Computed values

According to one-shot HSE06 on r²SCAN+rVV10 orbitals and geometries, a polar o-phase (Pca21) HfO$_{2}$ (001) film with 8 layers of metal ions and vacuum on both sides (P$_{s}$ along c, 1 × (OH⁻ on the + face, H⁺ on the − face) adsorbed per cell of area 26 Å²) (remark: this method missed its lab check; sensitive to the arrangement of H; the k-mesh can miss a band edge) has an ionisation potential from the bulk valence band maximum at the positively polarised face of 7.74 eV and an ionization energy (IE) from the bulk VBM at the face with negative polarization charge of 7.45 eV.
At the one-shot HSE06 on r²SCAN+rVV10 orbitals and geometries level, a free-standing (111) film of 5 cation layers cut from monoclinic (P21/c) ZrO2 (with 4 × (O added as a peroxide) on each face per 49 Å² cell) (remark: not checked against measurements; the k-mesh can miss a band edge) shows an E$_{vac}$ − E$_{VBM}$ averaged over both surfaces of 8.06 eV, an E$_{vac}$ − E$_{CBM}$ averaged over both faces of 3.65 eV and a calculated energy band gap (counting any surface states) of 4.42 eV.